{"compound": "a single W adatom at a close-packed step of Nb(110)", "method": "r2SCAN+rVV10", "remark": "this method missed its lab check on metal adatoms; the adatom is metastable, as it's lower once it enters or rearranges the surface; the slab's magnetism may be an artefact", "adsorption energy at the step's foot, from the free atom (negative if bound) [eV]": -6.966}
{"compound": "(NH2 + H)/AlN(10-10) at full coverage (one NH2 atop each surface Al, one H atop each surface N)", "system": "band of the antisymmetric N-H stretch of hydrogen-bonded NH2 bonded to Al and Hf (one mode per cell) at the reacting site after the step N-H* + N-Hf(NH2)3* → (N)2Hf(NH2)2* + NH3 (earlier: HfCl4 binds at N-H and loses Cl as HCl, then NH3 replaces the grafted group's Cl with NH2, releasing HCl (three times)), slab model with a cell area of 0.9 nm²", "method": "r2SCAN+rVV10", "remark": "the product may have lower forms", "mean length of the stretching bonds [Å]": 1.025, "Cartesian force constant between the bond's two atoms (along the bond) [eV/Å²]": 36.9, "hydrogen-bond length from H to N [Å]": 2.20}